Simulation summary

compound; case; functional; bond order (Wiberg) of the Ta–O linkage to the departing fragment; partial charge on the central Ta from IAO population analysis [e]; partial charge on the leaving oxygen from intrinsic atomic orbital analysis [e]
second intermediate in the aqueous cleavage of the Ta-O bond of TaO(OH)2-OTaO(OH)2 (a cluster model of Ta2O5) by oxalic acid; "3 further explicit waters, etchant at 1 mol/L, a path on which the metal first binds the new group; at this point: with the bond whole and a new group other than water on the metal"; ωB97M-V/SMD//B3LYP-D4; 0.99; 2.00; -0.77